Calculated properties

According to r²SCAN with semicore states, an O atom (bonded to 3 Ga at 1.85 to 1.99 Å) in amorphous InGaZnO4 (cooled at 270 K/ps) (defect-free, quenched sample 6) (remark: such values missed their lab check; a learned potential made the glass) has a ¹⁷O QCC (C_Q) of 3.87 MHz.